Simulation summary

Calculations on the ligand transfer F* + Hacac → acac* + HF, which hands acac to a top Zr atom (originally bonded to 5 F and 3 O) on fluorinated monoclinic ZrO2(-111), with 18.0 F per nm² (1.33 nm² cell) with r²SCAN+rVV10 (remark: not checked against measurements; other bonds change too; the starting site has a lower form; the surface is metastable, as it has a lower form) yield a reaction energy from the separated reactants to the separated products of -0.17 eV, a ΔE from separated reactants to adsorbed products, prior to desorption of -0.97 eV and an energy to desorb the gaseous product of 0.80 eV. Calculations on a surface O atom (bonded to 2 Hf, and to Mo of the adsorbate; 0.9 Å below the adsorbate-free surface's top heavy atom) beside the adsorbed product of the step O-H* + MoO2Cl2 → O-MoO2Cl* + HCl on hydroxylated monoclinic HfO2(001), with 7.6 bridging OH per nm² (coverage 0.95 per nm²) with r²SCAN+rVV10 (remark: the product may have lower forms) yield a shortest O–Hf bond of 2.03 Å, a longest O–Hf bond of 2.15 Å and a r(O_surf–Mo_ads) of 2.12 Å. With r²SCAN+rVV10, we obtain for an inhibitor layer of hexamethyldisilazane (bound by SiMe3(NHSiMe3) + H* → SiC3H9* + SiC3H11N) on methylated amorphous SiO2 (a model of SiOCH), with 2.8 Si-CH3 and 1.4 OH per nm² (1.45 nm² cell) (remark: this method missed its lab check on layers' densities and losses; another form might fill its gaps; one patch of a glass that a learned potential made; the slab may have a lower form) a saturation packing density, limited by available sites or by a loss of over 0.5 eV in energy gain relative to the first molecule of 0.7 molecules per nm². Calculations on a Ga atom (bonded to 4 O; 2.89 Å from the defect) at an O vacancy holding one H (charge +1; as H on metal; the missing O was bonded to 1 In and 2 Ga; nearest metals Ga at 1.8 Å, In at 2.2 Å, Ga at 2.9 Å, Ga at 3.4 Å and Ga at 3.6 Å) in In-Ga-Zn oxide (amorphous, 2:3:1 metal atomic ratio) with r2SCAN (remark: not checked against measurements; a learned potential made the glass; includes a lasting rearrangement of the glass; without the cell's charged background, about 0.2 eV higher per unit of positive charge; with the core hole its sign may differ) yield a Ga 1s binding energy shift in the initial-state approximation, relative to the Ga mean in the pristine film of -0.18 eV and a defect-induced initial-state shift in the Ga 1s binding energy of the same atom of -0.08 eV. Calculations on an In atom (neighbours O at 2.16, 2.17, 2.18, 2.20 and 2.31 Å; nearest metal Ga at 2.97 Å; 2.13 Å from the defect) at an O vacancy (charge +1; the missing O was bonded to 1 In, 1 Ga and 2 Zn; nearest metals Ga at 1.6 Å, In at 2.1 Å, Zn at 2.2 Å, Zn at 2.9 Å and Zn at 2.9 Å) in In-Ga-Zn oxide (amorphous, 5:1:6 metal atomic ratio) with r2SCAN (remark: a learned potential made the glass; it may ionize in a larger cell; this form is never the stable one in HSE06) yield a s-like net spin within the atom's PAW radius of 0.044 electrons, a p spin population ρp inside the atom's PAW sphere of 0.040 electrons and a net spin of d character in the atom's projector augmented-wave sphere of 0.013 electrons. With HSE06 ΔSCF on r²SCAN geometries, we obtain for a hydroxyl's O at interstitial H (charge +1) in low-density amorphous structure of InGaZnO₄ at 5.53 grams per cubic centimetre (remark: a learned potential made the glass; without the cell's charged background, about 0.2 eV higher per unit of positive charge; some sites aren't minima in HSE06; some sites include a lasting rearrangement of the glass) an O 1s ⟨ΔEb⟩ over the 3 sites with bonds to 3 In (zero at the mean O binding energy of the film without defects) of 1.29 eV, a ΔBE(O 1s) vs. the defect-free film's O mean, avg. of the 4 sites bonded to 1 In + 1 Ga of 1.74 eV and an O 1s XPS binding-energy shift from the element's average in the defect-free film (mean over the 3 sites with a bonding environment of 1 In, 1 Ga and 1 Zn) of 1.80 eV. Calculations on gaseous Ni(CO)3(NH3) (name: amminetricarbonylnickel) with ωB97M-V//ωB97X-D3(BJ) yield a weight of C-centered 2p orbitals in the fragmented anion's excess-electron orbital of 63 %, a weight of O-centered 2p orbitals in the fragmented anion's excess-electron orbital of 23 %, a contribution from outside the free atoms' occupied shells to the added electron's orbital in the fragmented anion of 11 % and a r_rms of the excess-electron orbital (fragmented anion) of 2.3 Å. Calculations on gaseous MoH2F⁺ (quintet, rearranged, cation of: fluorodihydridomolybdenum) with ωB97X-D3(BJ) yield a shortest molybdenum–hydrogen distance of 2.128 Å and a Mo-F internuclear distance of 1.841 Å.